Relaxed structures from a DFT study of Ni substituting for Sc at the coincidence interface of Al3Sc(111) with Ti(0001)

They can include metastable forms and reference structures, such as a clean host or a free molecule. Learned potentials proposed many of the starting structures, and made any amorphous part.

A periodic cell (Al54NiSc17Ti48), relaxed in r2SCAN with the first 24 atoms held:
120
Lattice="8.6688 5.0049 0 -8.6688 5.0049 0 -2.8896 1.6683 23.6332" pbc="T T T"
Ti -2.883 1.686 19.965
Ti -1.45 4.169 19.965
Ti -8.686 6.691 19.965
Ti -5.773 6.691 19.965
Ti -2.906 6.691 19.965
Ti 0.006 6.691 19.965
Ti 2.873 6.691 19.965
Ti -4.34 9.174 19.965
Ti 1.44 9.174 19.965
Ti -4.34 4.182 20.167
Ti 1.44 4.182 20.167
Ti -1.45 9.187 20.167
Al -2.848 3.321 22.355
Al -0.052 3.321 22.355
Al -10.119 5.904 22.355
Al -4.34 5.904 22.355
Al 1.44 5.904 22.355
Al -5.738 8.326 22.355
Al -2.941 8.326 22.355
Al 0.041 8.326 22.355
Al 2.838 8.326 22.355
Sc -7.229 5.851 22.47
Sc -1.45 5.851 22.47
Sc 4.329 5.851 22.47
Al 1.439 2.487 1.124
Al -8.658 5.02 1.125
Al -5.8 5.02 1.121
Al -2.877 5.019 1.129
Al -0.023 5.02 1.128
Al 2.9 5.019 1.122
Al 5.758 5.02 1.124
Al -1.449 7.49 1.123
Al 4.331 7.492 1.123
Sc -1.45 2.507 1.174
Sc -4.341 7.511 1.154
Sc 1.441 7.511 1.153
Al -1.449 0.836 3.53
Al -2.888 3.332 3.545
Al -0.009 3.332 3.545
Al 2.887 3.333 3.52
Sc -7.226 5.838 3.489
Al -4.336 5.847 3.523
Sc -1.449 5.835 3.508
Al 1.437 5.846 3.523
Sc 4.328 5.837 3.489
Al -2.899 8.34 3.517
Al 0.001 8.34 3.516
Al 2.885 8.339 3.52
Al -2.847 1.684 5.928
Al -0.048 1.685 5.929
Sc -4.367 4.195 5.885
Sc 1.472 4.195 5.885
Al 4.34 4.174 5.879
Al -5.801 6.689 5.882
Al -2.895 6.664 5.89
Al -0.002 6.664 5.89
Al 2.905 6.688 5.882
Sc -1.447 9.147 5.88
Al 1.434 9.18 5.88
Al -1.448 4.09 5.997
Al -8.727 5.081 8.244
Al 5.833 5.082 8.243
Sc -4.352 7.524 8.24
Sc 1.458 7.523 8.239
Al -4.195 2.543 8.26
Al 1.3 2.542 8.259
Al -5.755 5.003 8.259
Al -2.897 4.998 8.259
Al 0.002 4.996 8.259
Al 2.861 5.003 8.258
Al -1.447 7.564 8.253
Ni -1.45 3.068 8.708
Sc -7.183 5.846 10.541
Sc 4.289 5.846 10.542
Sc -1.447 5.907 10.536
Al -1.447 0.914 10.581
Al -5.708 3.386 10.636
Al 2.813 3.387 10.636
Al -4.323 5.808 10.644
Al 1.428 5.808 10.644
Al -2.837 8.429 10.63
Al -0.056 8.428 10.63
Al -2.909 3.392 10.666
Al 0.013 3.392 10.664
Ti -4.335 7.548 12.816
Ti 1.44 7.547 12.815
Ti -1.448 2.53 12.869
Ti -4.337 2.544 13.046
Ti -8.683 5.042 13.031
Ti -5.764 5.029 13.042
Ti -2.9 5.039 13.039
Ti 0.004 5.038 13.038
Ti 2.868 5.03 13.042
Ti -7.227 7.548 13.047
Ti -1.447 7.567 13.038
Ti -2.88 10.047 13.031
Ti -2.873 1.707 15.271
Ti -1.447 4.176 15.271
Ti -8.691 6.712 15.271
Ti -5.752 6.723 15.258
Ti -2.918 6.72 15.257
Ti 0.023 6.719 15.257
Ti 2.857 6.723 15.258
Ti -4.331 9.176 15.253
Ti 1.438 9.176 15.253
Ti -4.334 4.201 15.377
Ti 1.439 4.201 15.376
Ti -1.447 9.21 15.369
Ti -1.45 2.52 17.627
Ti -4.339 7.525 17.628
Ti 1.439 7.524 17.627
Ti -4.341 2.55 17.745
Ti -5.761 5.008 17.741
Ti -2.92 5.008 17.744
Ti 0.02 5.008 17.744
Ti 2.862 5.008 17.74
Ti -7.23 7.555 17.745
Ti -1.451 7.553 17.741
Ti -2.869 10.01 17.743
Ti -0.03 10.011 17.743

A periodic cell (Al54NiSc17Ti48), relaxed in r2SCAN with the first 24 atoms held:
120
Lattice="8.6688 5.0049 0 -8.6688 5.0049 0 -2.8896 1.6683 23.6332" pbc="T T T"
Ti -2.883 1.686 19.965
Ti -1.45 4.169 19.965
Ti -8.686 6.691 19.965
Ti -5.773 6.691 19.965
Ti -2.906 6.691 19.965
Ti 0.006 6.691 19.965
Ti 2.873 6.691 19.965
Ti -4.34 9.174 19.965
Ti 1.44 9.174 19.965
Ti -4.34 4.182 20.167
Ti 1.44 4.182 20.167
Ti -1.45 9.187 20.167
Al -2.848 3.321 22.355
Al -0.052 3.321 22.355
Al -10.119 5.904 22.355
Al -4.34 5.904 22.355
Al 1.44 5.904 22.355
Al -5.738 8.326 22.355
Al -2.941 8.326 22.355
Al 0.041 8.326 22.355
Al 2.838 8.326 22.355
Sc -7.229 5.851 22.47
Sc -1.45 5.851 22.47
Sc 4.329 5.851 22.47
Al 1.44 2.495 1.132
Al -8.659 5.025 1.133
Al -5.799 5.026 1.132
Al -2.879 5.026 1.131
Al -0.021 5.026 1.13
Al 2.901 5.026 1.13
Al 5.757 5.027 1.129
Al -1.449 7.498 1.129
Al 4.329 7.497 1.128
Sc -1.449 2.513 1.157
Sc -4.34 7.518 1.157
Sc 1.44 7.519 1.156
Al -1.45 0.848 3.531
Al -5.784 3.347 3.532
Al -2.892 3.347 3.528
Al -0.005 3.349 3.531
Al 2.886 3.349 3.531
Sc -7.228 5.851 3.526
Al -4.338 5.853 3.531
Sc -1.449 5.851 3.504
Al 1.44 5.853 3.528
Sc 4.33 5.851 3.504
Al -2.895 8.353 3.528
Al -0.003 8.352 3.531
Al -2.894 1.686 5.885
Al -0.006 1.682 5.915
Al -7.227 4.18 5.914
Sc -4.346 4.189 5.923
Al -1.453 4.181 5.886
Sc 1.442 4.172 5.923
Al 4.336 4.181 5.885
Al -5.781 6.687 5.915
Al -2.892 6.691 5.885
Al 0.001 6.682 5.885
Al 2.881 6.682 5.885
Sc -1.44 9.194 5.923
Sc -1.5 2.545 8.237
Sc -4.284 7.55 8.235
Sc 1.442 7.461 8.237
Al -4.369 2.554 8.298
Al -8.646 5.034 8.346
Al -2.94 5.025 8.296
Al 0.015 4.971 8.299
Al 2.87 4.97 8.298
Al 5.824 5.024 8.297
Al -1.417 7.558 8.297
Al 1.443 2.482 8.351
Al -5.809 5.035 8.35
Ni -7.236 5.831 10.319
Sc -1.448 5.853 10.565
Sc 4.335 5.851 10.564
Al -1.33 0.86 10.664
Al 0.043 3.244 10.664
Al 2.841 3.241 10.664
Al -5.85 3.439 10.664
Al -3.007 3.414 10.678
Al 1.442 5.721 10.678
Al -4.454 5.864 10.664
Al -2.777 8.419 10.677
Al 0.067 8.445 10.664
Ti -1.548 2.569 12.883
Ti 1.442 7.403 12.885
Ti -4.238 7.573 12.883
Ti -4.397 2.542 13.044
Ti -0.006 4.947 13.044
Ti 2.891 4.947 13.044
Ti -8.656 5.023 12.972
Ti -5.801 5.022 12.972
Ti -2.949 5.051 13.044
Ti -7.228 7.497 12.971
Ti -1.388 7.546 13.044
Ti -2.838 10.056 13.046
Ti -8.7 6.701 15.193
Ti -5.755 6.7 15.193
Ti 1.442 9.155 15.196
Ti -2.892 1.704 15.284
Ti -4.365 4.199 15.348
Ti -1.467 4.168 15.282
Ti 1.442 4.151 15.348
Ti -2.893 6.709 15.282
Ti 0.018 6.674 15.284
Ti 2.866 6.673 15.282
Ti -4.318 9.173 15.283
Ti -1.42 9.204 15.349
Ti -1.44 2.505 17.632
Ti -4.35 7.51 17.633
Ti 1.439 7.527 17.633
Ti -4.338 2.544 17.741
Ti -5.761 5 17.729
Ti -2.92 4.997 17.739
Ti 0.023 5 17.74
Ti 2.856 5 17.739
Ti -7.23 7.543 17.729
Ti -1.453 7.549 17.74
Ti -2.869 10.001 17.741
Ti -0.028 10.005 17.729

A slab (Al54NiSc17Ti48, net moment 13 μB), relaxed in r2SCAN with the first 24 atoms held:
120
Lattice="8.6688 5.0049 0 -8.6688 5.0049 0 0 0 34.34" pbc="T T F"
Ti -2.883 1.686 13.433
Ti -0.016 1.686 13.433
Ti 2.897 1.686 13.433
Ti -1.449 4.169 13.433
Ti 4.33 4.169 13.433
Ti -2.906 6.691 13.433
Ti 0.007 6.691 13.433
Ti 2.873 6.691 13.433
Ti 1.44 9.174 13.433
Ti -4.339 4.182 13.634
Ti 1.44 4.182 13.634
Ti 7.22 4.182 13.634
Al -1.449 0.899 15.823
Al -2.848 3.321 15.823
Al -0.051 3.321 15.823
Al 2.932 3.321 15.823
Al 5.728 3.321 15.823
Al -4.339 5.904 15.823
Al 1.44 5.904 15.823
Al 0.042 8.326 15.823
Al 2.839 8.326 15.823
Sc 1.44 0.845 15.938
Sc -1.449 5.85 15.938
Sc 4.33 5.85 15.938
Ti -0.008 0.005 6.525
Ti -4.338 2.516 6.525
Ti -1.448 2.51 6.497
Ti 1.441 2.515 6.525
Ti 4.331 2.51 6.497
Ti -5.778 5.01 6.525
Ti -2.897 5.01 6.525
Ti 0.001 5.01 6.525
Ti 2.882 5.01 6.524
Ti 5.78 5.01 6.525
Ti -1.448 7.521 6.525
Ti 1.441 7.515 6.497
Ti -2.891 1.678 8.726
Ti -0.005 1.678 8.726
Ti 2.888 1.679 8.726
Ti -7.227 4.177 8.726
Ti -1.448 4.177 8.726
Ti 4.331 4.177 8.725
Ti -2.895 6.683 8.726
Ti -0.002 6.684 8.726
Ti 2.884 6.683 8.726
Ti -4.338 4.18 8.771
Ti 1.441 4.18 8.771
Ti 7.22 4.18 8.771
Ti -1.448 2.511 11.129
Ti 4.331 2.512 11.13
Ti 1.441 7.516 11.13
Ti -4.338 2.547 11.215
Ti 1.441 2.547 11.215
Ti -5.751 4.996 11.216
Ti -2.924 4.996 11.216
Ti 0.027 4.996 11.216
Ti 2.855 4.995 11.216
Ti 5.807 4.996 11.216
Ti 8.634 4.996 11.215
Ti -1.448 7.553 11.215
Al -2.881 1.689 18.224
Al -0.024 1.689 18.223
Al 2.902 1.691 18.22
Sc -4.341 4.181 18.25
Al -1.452 4.16 18.221
Al 4.328 4.161 18.222
Sc 7.216 4.183 18.25
Al -2.913 6.695 18.223
Al 0.011 6.696 18.221
Al 2.867 6.694 18.224
Al 1.437 9.164 18.22
Sc 1.438 4.181 18.251
Al -0.013 0.011 20.615
Al -4.345 2.513 20.618
Sc -1.457 2.514 20.598
Al 1.437 2.519 20.615
Sc 4.325 2.516 20.59
Al -5.786 5.014 20.612
Al -2.901 5.017 20.615
Al -0.008 5.019 20.614
Al 2.879 5.019 20.62
Al 5.766 5.019 20.618
Al -1.455 7.525 20.613
Sc 1.436 7.521 20.59
Al -1.458 0.849 22.989
Sc 1.431 0.848 22.973
Al -5.792 3.345 22.971
Al -2.9 3.35 22.99
Al -0.008 3.352 22.968
Al 2.878 3.352 22.971
Al 5.762 3.354 22.973
Al -4.348 5.852 22.968
Sc -1.459 5.851 22.975
Al 1.434 5.851 22.97
Sc 4.334 5.862 23.005
Al -0.014 8.354 22.966
Al 0.001 1.663 25.346
Sc -4.395 4.196 25.301
Sc 1.444 4.195 25.311
Sc -1.473 9.149 25.306
Al 2.84 1.674 25.358
Al -7.27 4.216 25.367
Al -1.471 4.206 25.355
Al 4.32 4.218 25.381
Al -2.896 6.649 25.37
Al -0.041 6.661 25.358
Al 2.899 6.673 25.381
Al -2.864 1.709 25.521
Ni -0.983 2.776 27.221
Al -0.065 0.12 27.721
Al -2.855 4.936 27.723
Al 5.674 4.987 27.733
Sc -4.386 7.476 27.656
Sc 1.364 7.523 27.654
Al 4.24 7.469 27.731
Al 1.412 2.486 27.786
Al -5.88 5.023 27.817
Al -0.06 5.017 27.776
Al 2.881 5.03 27.835
Al -1.506 7.45 27.816

A slab (Al54NiSc17Ti48, net moment 13 μB), relaxed in r2SCAN with the first 24 atoms held:
120
Lattice="8.6688 5.0049 0 -8.6688 5.0049 0 0 0 34.34" pbc="T T F"
Ti -2.883 1.686 13.433
Ti -0.016 1.686 13.433
Ti 2.897 1.686 13.433
Ti -1.449 4.169 13.433
Ti 4.33 4.169 13.433
Ti -2.906 6.691 13.433
Ti 0.007 6.691 13.433
Ti 2.873 6.691 13.433
Ti 1.44 9.174 13.433
Ti -4.339 4.182 13.634
Ti 1.44 4.182 13.634
Ti 7.22 4.182 13.634
Al -1.449 0.899 15.823
Al -2.848 3.321 15.823
Al -0.051 3.321 15.823
Al 2.932 3.321 15.823
Al 5.728 3.321 15.823
Al -4.339 5.904 15.823
Al 1.44 5.904 15.823
Al 0.042 8.326 15.823
Al 2.839 8.326 15.823
Sc 1.44 0.845 15.938
Sc -1.449 5.85 15.938
Sc 4.33 5.85 15.938
Ti -0.007 0.005 6.524
Ti -4.337 2.515 6.523
Ti -1.447 2.51 6.495
Ti 1.442 2.515 6.523
Ti 4.332 2.51 6.495
Ti -5.778 5.01 6.524
Ti -2.896 5.009 6.524
Ti 0.002 5.01 6.524
Ti 2.883 5.009 6.523
Ti 5.781 5.01 6.524
Ti -1.447 7.52 6.523
Ti 1.442 7.515 6.496
Ti -2.891 1.678 8.725
Ti -0.005 1.678 8.724
Ti 2.888 1.678 8.724
Ti -7.227 4.176 8.725
Ti -1.448 4.176 8.725
Ti 4.331 4.176 8.725
Ti -2.894 6.683 8.724
Ti -0.001 6.683 8.725
Ti 2.885 6.683 8.724
Ti -4.338 4.18 8.77
Ti 1.442 4.18 8.77
Ti 7.221 4.18 8.77
Ti -1.448 2.511 11.128
Ti 4.331 2.511 11.128
Ti 1.442 7.516 11.129
Ti -4.338 2.547 11.214
Ti 1.442 2.547 11.215
Ti -5.751 4.995 11.215
Ti -2.923 4.995 11.215
Ti 0.028 4.995 11.215
Ti 2.855 4.995 11.215
Ti 5.807 4.996 11.215
Ti 8.635 4.996 11.215
Ti -1.448 7.553 11.214
Al -2.876 1.691 18.221
Al -0.019 1.689 18.225
Al 2.902 1.691 18.222
Al -1.449 4.161 18.221
Sc 1.44 4.182 18.249
Al 4.33 4.16 18.22
Sc 7.22 4.184 18.249
Al -2.912 6.696 18.221
Al 0.013 6.696 18.221
Al 2.867 6.696 18.221
Al 1.439 9.167 18.222
Sc -4.339 4.183 18.251
Al -0.003 0.015 20.618
Al -4.342 2.52 20.613
Sc -1.448 2.515 20.598
Al 1.44 2.515 20.617
Sc 4.328 2.517 20.59
Al -5.786 5.02 20.619
Al -2.897 5.02 20.613
Al -0.005 5.019 20.613
Al 2.879 5.017 20.612
Al 5.775 5.018 20.614
Al -1.449 7.527 20.612
Sc 1.439 7.523 20.589
Al -1.451 0.852 22.989
Sc 1.426 0.859 23.002
Al 2.883 3.347 22.972
Al -5.785 3.356 22.967
Al -2.9 3.355 22.966
Al -0.008 3.352 22.989
Al 5.774 3.352 22.966
Al -4.343 5.854 22.97
Sc -1.451 5.854 22.974
Al 1.439 5.855 22.965
Sc 4.328 5.855 22.973
Al -0.002 8.361 22.971
Sc -4.358 4.197 25.308
Sc 1.48 4.2 25.3
Al 5.754 6.671 25.348
Sc -1.44 9.152 25.305
Al 2.856 1.672 25.383
Al -7.234 4.223 25.379
Al -1.442 4.21 25.354
Al 4.355 4.22 25.368
Al -2.873 6.665 25.358
Al -0.018 6.651 25.368
Al 2.915 6.683 25.355
Al -0.049 1.712 25.514
Ni -1.919 2.777 27.219
Al 1.508 2.466 27.731
Al -0.06 4.942 27.717
Al -8.593 5 27.73
Al 5.816 5.12 27.724
Sc -4.283 7.526 27.656
Sc 1.467 7.483 27.651
Al -5.799 5.033 27.831
Al -2.856 5.019 27.778
Al 2.962 5.029 27.816
Al -1.413 7.455 27.816
Al 4.345 7.494 27.778

A slab (Al54NiSc17Ti48, net moment 13.1 μB), relaxed in r2SCAN with the first 24 atoms held:
120
Lattice="8.6688 5.0049 0 -8.6688 5.0049 0 0 0 34.34" pbc="T T F"
Ti -2.883 1.686 13.433
Ti -0.016 1.686 13.433
Ti 2.897 1.686 13.433
Ti -1.449 4.169 13.433
Ti 4.33 4.169 13.433
Ti -2.906 6.691 13.433
Ti 0.007 6.691 13.433
Ti 2.873 6.691 13.433
Ti 1.44 9.174 13.433
Ti -4.339 4.182 13.634
Ti 1.44 4.182 13.634
Ti 7.22 4.182 13.634
Al -1.449 0.899 15.823
Al -2.848 3.321 15.823
Al -0.051 3.321 15.823
Al 2.932 3.321 15.823
Al 5.728 3.321 15.823
Al -4.339 5.904 15.823
Al 1.44 5.904 15.823
Al 0.042 8.326 15.823
Al 2.839 8.326 15.823
Sc 1.44 0.845 15.938
Sc -1.449 5.85 15.938
Sc 4.33 5.85 15.938
Ti -0.008 0.007 6.524
Ti -4.338 2.518 6.524
Ti -1.448 2.512 6.497
Ti 1.441 2.518 6.524
Ti 4.331 2.512 6.497
Ti -5.779 5.012 6.526
Ti -2.898 5.012 6.525
Ti 0 5.012 6.525
Ti 2.882 5.012 6.524
Ti 5.78 5.012 6.525
Ti -1.449 7.523 6.524
Ti 1.441 7.517 6.497
Ti -2.892 1.68 8.726
Ti -0.005 1.68 8.725
Ti 2.887 1.681 8.726
Ti -7.228 4.178 8.726
Ti -1.449 4.178 8.726
Ti 4.33 4.178 8.726
Ti -2.895 6.685 8.725
Ti -0.002 6.685 8.725
Ti 2.884 6.685 8.725
Ti -4.339 4.182 8.772
Ti 1.441 4.182 8.771
Ti 7.22 4.182 8.771
Ti -1.448 2.512 11.13
Ti 4.331 2.512 11.13
Ti 1.441 7.517 11.13
Ti -4.338 2.548 11.216
Ti 1.442 2.548 11.215
Ti -5.752 4.996 11.217
Ti -2.924 4.996 11.217
Ti 0.027 4.996 11.215
Ti 2.855 4.996 11.215
Ti 5.807 4.997 11.216
Ti 8.635 4.996 11.215
Ti -1.449 7.553 11.215
Al -2.876 1.692 18.221
Al -0.022 1.69 18.218
Al 2.905 1.694 18.221
Al -1.451 4.16 18.218
Al 4.33 4.162 18.219
Al -2.913 6.698 18.222
Al 0.012 6.696 18.218
Al 2.867 6.696 18.222
Al 1.44 9.164 18.218
Sc -4.34 4.185 18.269
Sc 1.439 4.183 18.251
Sc 7.22 4.183 18.252
Al -0.009 0.013 20.61
Al -4.341 2.526 20.627
Sc -1.451 2.518 20.584
Al 1.442 2.523 20.612
Sc 4.329 2.51 20.592
Al -5.776 5.015 20.639
Al -2.905 5.015 20.637
Al -0.004 5.019 20.61
Al 2.883 5.019 20.612
Al 5.773 5.019 20.611
Al -1.454 7.527 20.612
Sc 1.44 7.524 20.585
Al -1.462 0.864 22.976
Sc 1.408 0.876 22.955
Al 2.894 3.338 22.986
Al 5.761 3.337 22.986
Al -5.768 3.372 23
Al -2.91 3.369 22.994
Al -0.029 3.36 22.981
Sc 4.327 5.831 22.958
Sc -1.424 5.881 22.955
Al 1.447 5.871 22.977
Al 0.014 8.365 22.983
Al -4.342 5.791 23.064
Ni -4.323 3.794 24.997
Al -2.925 1.724 25.339
Al -7.13 4.211 25.335
Al -1.557 4.212 25.333
Sc 1.424 4.208 25.301
Sc 7.222 4.208 25.3
Al 2.909 6.735 25.341
Al 0.038 1.673 25.355
Al 4.323 4.261 25.365
Al -5.754 6.64 25.353
Al -2.937 6.641 25.353
Al -0.059 6.678 25.356
Al -4.346 2.611 27.624
Sc -1.411 2.515 27.655
Sc 4.321 2.592 27.672
Al -5.744 5.015 27.657
Al -2.949 5.014 27.658
Sc 1.388 7.519 27.656
Al 0.03 0.03 27.77
Al 1.454 2.519 27.768
Al -0.055 5.037 27.764
Al 2.909 5.085 27.761
Al 5.734 5.084 27.762
Al -1.476 7.52 27.767

A slab (Al54NiSc17Ti48, net moment 9.8 μB), relaxed in r2SCAN with the first 24 atoms held:
120
Lattice="8.6688 5.0049 0 -8.6688 5.0049 0 0 0 34.34" pbc="T T F"
Ti -2.883 1.686 13.433
Ti -0.016 1.686 13.433
Ti 2.897 1.686 13.433
Ti -1.449 4.169 13.433
Ti 4.33 4.169 13.433
Ti -2.906 6.691 13.433
Ti 0.007 6.691 13.433
Ti 2.873 6.691 13.433
Ti 1.44 9.174 13.433
Ti -4.339 4.182 13.634
Ti 1.44 4.182 13.634
Ti 7.22 4.182 13.634
Al -1.449 0.899 15.823
Al -2.848 3.321 15.823
Al -0.051 3.321 15.823
Al 2.932 3.321 15.823
Al 5.728 3.321 15.823
Al -4.339 5.904 15.823
Al 1.44 5.904 15.823
Al 0.042 8.326 15.823
Al 2.839 8.326 15.823
Sc 1.44 0.845 15.938
Sc -1.449 5.85 15.938
Sc 4.33 5.85 15.938
Ni 2.652 3.487 4.903
Ti 0.102 4.951 6.436
Ti -4.353 2.53 6.489
Ti -1.446 2.489 6.493
Ti 4.288 2.535 6.474
Ti -2.87 5.029 6.521
Ti 5.742 4.98 6.51
Ti 8.64 5.015 6.489
Ti -5.771 5.057 6.511
Ti -1.452 7.489 6.522
Ti 1.461 7.522 6.49
Ti 1.436 2.505 6.628
Ti 2.888 5.022 6.631
Ti -7.237 4.198 8.693
Ti -4.322 4.17 8.747
Ti -1.413 4.184 8.683
Ti 0.01 6.648 8.682
Ti -2.9 6.686 8.724
Ti 5.753 6.678 8.693
Ti -1.433 9.177 8.748
Ti -0.037 1.642 8.762
Ti 1.427 4.186 8.845
Ti 4.349 4.152 8.778
Ti -5.752 6.679 8.778
Ti 2.898 6.731 8.762
Ti -1.451 2.518 11.123
Ti 4.338 2.507 11.138
Ti 1.433 7.515 11.123
Ti -4.33 2.543 11.212
Ti 1.445 2.544 11.229
Ti -5.751 4.981 11.21
Ti -2.924 4.995 11.211
Ti 0.024 4.998 11.209
Ti 2.86 4.994 11.229
Ti 5.82 5.002 11.21
Ti 8.642 4.992 11.212
Ti -1.448 7.553 11.211
Al -2.877 1.692 18.223
Al -0.022 1.691 18.225
Al 2.902 1.692 18.222
Sc -4.339 4.184 18.249
Al -1.45 4.161 18.222
Sc 1.44 4.183 18.249
Al 4.33 4.161 18.22
Sc 7.219 4.183 18.249
Al -2.911 6.696 18.223
Al 0.013 6.697 18.222
Al 2.868 6.696 18.223
Al 1.439 9.166 18.221
Al -0.009 0.014 20.618
Al -4.34 2.521 20.617
Sc -1.451 2.518 20.596
Al 1.438 2.521 20.617
Sc 4.328 2.518 20.59
Al -5.784 5.019 20.615
Al -2.897 5.018 20.617
Al -0.005 5.019 20.617
Al 2.881 5.02 20.616
Al 5.775 5.02 20.617
Al -1.451 7.526 20.615
Sc 1.439 7.522 20.59
Al -1.452 0.854 22.983
Sc 1.432 0.856 22.986
Al -5.782 3.351 22.966
Al -2.895 3.353 22.983
Al -0.009 3.353 22.983
Al 2.879 3.35 22.97
Al 5.77 3.359 22.968
Al -4.337 5.854 22.969
Sc -1.453 5.851 22.988
Al 1.433 5.855 22.968
Sc 4.332 5.861 22.987
Al -0.005 8.364 22.968
Sc -4.357 4.198 25.298
Sc 1.446 4.199 25.299
Sc 7.214 4.177 25.299
Al 2.85 1.68 25.366
Al -7.241 4.222 25.361
Al 4.331 4.222 25.363
Al -2.88 6.675 25.364
Al -0.03 6.674 25.363
Al 2.907 6.686 25.363
Al -2.874 1.703 25.478
Al -0.035 1.703 25.475
Al -1.454 4.161 25.478
Al 1.47 2.454 27.721
Sc 4.322 2.528 27.657
Al -8.599 5.036 27.716
Al 5.685 5.032 27.72
Al -2.861 5.098 27.721
Al -0.053 5.098 27.718
Sc 1.433 7.534 27.654
Al 4.285 7.46 27.719
Al -5.79 5.029 27.826
Al 2.874 5.03 27.828
Al -1.456 7.537 27.827

A slab (Al54NiSc17Ti48, net moment 9.9 μB), relaxed in r2SCAN with the first 24 atoms held:
120
Lattice="8.6688 5.0049 0 -8.6688 5.0049 0 0 0 34.34" pbc="T T F"
Ti -2.883 1.686 13.433
Ti -0.016 1.686 13.433
Ti 2.897 1.686 13.433
Ti -1.449 4.169 13.433
Ti 4.33 4.169 13.433
Ti -2.906 6.691 13.433
Ti 0.007 6.691 13.433
Ti 2.873 6.691 13.433
Ti 1.44 9.174 13.433
Ti -4.339 4.182 13.634
Ti 1.44 4.182 13.634
Ti 7.22 4.182 13.634
Al -1.449 0.899 15.823
Al -2.848 3.321 15.823
Al -0.051 3.321 15.823
Al 2.932 3.321 15.823
Al 5.728 3.321 15.823
Al -4.339 5.904 15.823
Al 1.44 5.904 15.823
Al 0.042 8.326 15.823
Al 2.839 8.326 15.823
Sc 1.44 0.845 15.938
Sc -1.449 5.85 15.938
Sc 4.33 5.85 15.938
Ni -7.221 5.833 4.912
Ti 4.266 2.474 6.448
Ti 1.441 7.593 6.443
Ti -4.313 2.527 6.506
Ti -1.387 2.474 6.452
Ti -2.895 4.985 6.504
Ti 0.024 5.024 6.506
Ti 2.857 5.025 6.506
Ti 5.778 4.985 6.504
Ti -1.474 7.534 6.506
Ti 0.001 0.01 6.596
Ti 1.441 2.504 6.589
Ti -5.785 5.014 6.6
Ti -2.877 1.671 8.688
Ti -1.436 4.17 8.688
Ti 4.318 4.17 8.686
Ti -2.911 6.676 8.686
Ti 0.001 6.7 8.684
Ti 2.881 6.701 8.684
Ti -0.011 1.683 8.788
Ti 2.893 1.685 8.789
Ti -4.306 4.164 8.796
Ti 1.44 4.212 8.794
Ti 7.189 4.165 8.795
Ti 1.44 9.174 8.792
Ti -1.462 2.52 11.122
Ti 4.344 2.52 11.121
Ti 1.441 7.501 11.121
Ti -4.343 2.546 11.212
Ti 1.441 2.546 11.224
Ti -5.753 4.998 11.225
Ti -2.925 5.001 11.213
Ti 0.024 4.994 11.212
Ti 2.858 4.993 11.212
Ti 5.807 5.001 11.212
Ti 8.635 4.998 11.224
Ti -1.443 7.552 11.212
Al -2.877 1.692 18.223
Al -0.022 1.691 18.225
Al 2.902 1.692 18.222
Sc -4.339 4.183 18.249
Al -1.45 4.161 18.222
Sc 1.44 4.183 18.249
Al 4.33 4.161 18.22
Sc 7.219 4.183 18.249
Al -2.911 6.696 18.223
Al 0.012 6.697 18.222
Al 2.868 6.696 18.223
Al 1.439 9.166 18.221
Al -0.009 0.014 20.618
Al -4.34 2.521 20.617
Sc -1.451 2.518 20.595
Al 1.438 2.521 20.617
Sc 4.328 2.518 20.59
Al -5.784 5.019 20.615
Al -2.897 5.018 20.617
Al -0.005 5.019 20.616
Al 2.881 5.02 20.615
Al 5.774 5.02 20.617
Al -1.451 7.526 20.615
Sc 1.439 7.522 20.59
Al -1.452 0.854 22.983
Sc 1.432 0.856 22.986
Al -5.782 3.351 22.966
Al -2.895 3.353 22.983
Al -0.009 3.353 22.983
Al 2.879 3.35 22.97
Al 5.77 3.359 22.968
Al -4.337 5.854 22.969
Sc -1.453 5.851 22.988
Al 1.433 5.855 22.967
Sc 4.332 5.86 22.987
Al -0.005 8.364 22.968
Sc -4.357 4.198 25.298
Sc 1.446 4.199 25.299
Sc 7.214 4.176 25.299
Al 2.85 1.68 25.366
Al -7.241 4.222 25.361
Al 4.331 4.222 25.363
Al -2.88 6.675 25.364
Al -0.03 6.674 25.362
Al 2.908 6.686 25.363
Al -2.874 1.703 25.478
Al -0.036 1.703 25.474
Al -1.454 4.161 25.477
Al 1.469 2.454 27.721
Sc 4.322 2.528 27.657
Al -8.599 5.036 27.716
Al 5.685 5.032 27.72
Al -2.861 5.098 27.721
Al -0.053 5.099 27.718
Sc 1.433 7.534 27.654
Al 4.285 7.459 27.719
Al -5.789 5.029 27.826
Al 2.874 5.03 27.828
Al -1.456 7.537 27.827
